Computed values

When the neutral point defect Hᵢ in AuCZr₃ (space group Cmcm) (30-atom supercell, elemental reference states) is calculated with SG4 (remark: doubtful: it includes the strain energy of another functional's geometry), the E_f is -0.91 eV.
We ran PBEsol on the neutral point defect Bᵢ in BMg₃N₃ (space group P4/mmm) (56-atom supercell, elemental reference states) and found that its E_f is 1.53 eV.
We ran PBEsol on the neutral point defect V(Ca) in Ca₂Nb₃O₈ (space group C2/m) (26-atom supercell, elemental reference states) (remark: doubtful: a missing or small moment may come from starting with too little spin, or none) and found that its E_f is 3.64 eV.
When the neutral point defect Hᵢ in AlAuPd₄ (space group C2/m) (36-atom supercell, elemental reference states) is calculated with r2SCAN-L (remark: doubtful: it includes the strain energy of another functional's geometry), the E_f is 0.30 eV.
We ran LDA on the neutral point defect Oᵢ in IrMgO₄ (space group P2₁/c) (24-atom supercell, elemental reference states) (remark: doubtful: it includes the strain energy of another functional's geometry) and found that its E_f is 0.95 eV.
When the neutral point defect Ptᵢ in Ge₂PdPt₇Si₆ (space group Pm) (32-atom supercell, elemental reference states) is calculated with PET-OMAD-S (machine-learned potential), the E_f is 1.38 eV.
When the neutral point defect V(In) in ordered In₀.₂Ga₀.₆Al₀.₂P (space group P1) (40-atom supercell, elemental reference states) is calculated with HSE06 (remark: doubtful: it includes the strain energy of another functional's geometry), the E_f is 4.76 eV.
We ran PBEsol on the neutral point defect V(Hf) in CHf₂Si (space group P6₃/mmc) (32-atom supercell, elemental reference states) (remark: doubtful) and found that its E_f is 5.26 eV.
When the neutral point defect Ge(Pd) in GeHfPd (space group P6₃mc) (36-atom supercell, elemental reference states) is calculated with r2SCAN+SOC (remark: doubtful: it includes the strain energy of another functional's geometry), the E_f is 2.63 eV.
When a neutral Mo-on-Ir antisite in MoCr4Ir (space group F-43m) (24-atom cell, from the pure elements) is calculated with PBEsol, the E_f is 0.88 eV.
When the neutral point defect V(As) (site 2 of 4) in ordered Ga₀.₆₂₅Al₀.₃₇₅As₀.₅Sb₀.₅ (space group Cm) (32-atom supercell, elemental reference states) is calculated with PBEsol (remark: doubtful), the E_f is 2.82 eV.
We ran PBEsol on a neutral Co-on-As antisite in CoBiAsO5 (space group P-1) (32-atom cell, from the pure elements) and found that its E_f is 1.85 eV.
We ran r2SCAN+rVV10 on the neutral point defect Tl(Pt) (11-fold site) in PPt₅Tl (space group P4/mmm) (28-atom supercell, elemental reference states) (remark: doubtful: it includes the strain energy of another functional's geometry) and found that its E_f is 2.34 eV.
We ran r2SCAN+SOC on a neutral Sb vacancy (site 1 of 6) in InGa7As2Sb6 (space group P1) (32-atom cell, from the pure elements) (remark: doubtful: it includes the strain energy of another functional's geometry) and found that its E_f is 3.08 eV.
When the neutral point defect V(Hf) in AlHfNTi₂ (space group Cmcm) (30-atom supercell, elemental reference states) is calculated with r2SCAN, the E_f is 3.91 eV.
We ran r2SCAN+SOC on the neutral point defect V(Nb) in Al₂C₃Nb₂Ti₃ (space group R3̄m) (40-atom supercell, elemental reference states) (remark: doubtful: it includes the strain energy of another functional's geometry) and found that its E_f is 4.77 eV.
When the neutral point defect V(Ir) in CuIrLa (space group C2/m) (36-atom supercell, elemental reference states) is calculated with BLYP (remark: doubtful: it includes the strain energy of another functional's geometry), the E_f is 1.88 eV.
We ran vdW-DF3-opt1 on the neutral point defect V(Au) in AuCa₂Ge₄Ir₃ (space group P4̄m2) (40-atom supercell, elemental reference states) (remark: doubtful: it includes the strain energy of another functional's geometry) and found that its E_f is 0.03 eV.
We ran r2SCAN on a neutral Mo-on-Ta antisite (site 2 of 2) in ZrTa2MoS8 (space group Pmm2) (24-atom cell, from the pure elements) (remark: doubtful: it includes the strain energy of another functional's geometry) and found that its E_f is 0.82 eV.
When the neutral point defect V(Se) (site 1 of 6) in S₂Se₆Sn₃Ta (space group P3m1) (48-atom supercell, elemental reference states) is calculated with r2SCAN (remark: doubtful: it includes the strain energy of another functional's geometry), the E_f is 1.80 eV.
When the neutral point defect V(P) (next to 2 Ga and 2 In) in ordered In₀.₂₅Ga₀.₇₅P₀.₅As₀.₅ (space group Pmm2) (32-atom supercell, elemental reference states) is calculated with PBEsol+D3 (remark: doubtful: it includes the strain energy of another functional's geometry), the E_f is 2.86 eV.
We ran HSE06 on the neutral point defect V(Ga) in Ga₂Rh₂Sr (space group I4/mmm) (25-atom supercell, elemental reference states) (remark: doubtful: it includes the strain energy of another functional's geometry) and found that its E_f is 3.02 eV.
We ran HSE06 on a neutral Ti-on-Al antisite in Ti2Al (space group P63/mmc) (36-atom cell, Al-rich) (remark: doubtful: it includes the strain energy of another functional's geometry) and found that its E_f is 1.98 eV.
When the neutral point defect V(Fe) (site 2 of 3) in B₆Fe₅Ni (space group Amm2) (36-atom supercell, elemental reference states) is calculated with MACE-MPA-0 (machine-learned potential), the E_f is 1.49 eV.